Computed values

[DFT (r2SCAN)] ferroelectric orthorhombic hafnium(IV) oxide, C–Si complex (C(O)–Si(Hf)), charge +1, at a 4-fold site of O, C1 symmetry, local vibrational mode: the highest of 4, an asymmetric O-C-Si stretch (remark: its lab check passed, but had no case like this): harmonic wavenumber = 983 cm-1, harmonic wavenumber (¹³C in place of ¹²C at the defect's C) = 959 cm-1, harmonic wavenumber (³⁰Si in place of ²⁸Si at the defect's Si) = 979 cm-1, harmonic wavenumber (¹⁸O in place of ¹⁶O at an O 1.44 Å from the defect's C) = 972 cm-1
[transition-state theory on RPBE//r²SCAN+rVV10] Cl-terminated Si₀.₅Ge₀.₅(100)-(2×1) with one Cl per dimer atom, etch step (*Ge)(*Si)SiCl2 + HCl(g) → (*Ge)SiCl3 + *SiH (HCl breaking the Si-Si back bond; once the site has reacted with 1 HCl), in-plane cell area of 1.22 nm² (remark: r2SCAN+rVV10 missed its lab check on barriers; includes the strain of a crowded layer; one random arrangement of the alloy; other bonds change too): log10 of the rate of crossing the barrier in s⁻¹ (from the gas at 1 Torr, per free site, 25 °C) = -33.5, log10 of the rate of crossing the barrier in s⁻¹ (from the gas at 1 Torr, per free site, 250 °C) = -18.0, log10 of the rate of crossing the barrier in s⁻¹ (from the gas at 1 Torr, per free site, 600 °C) = -9.7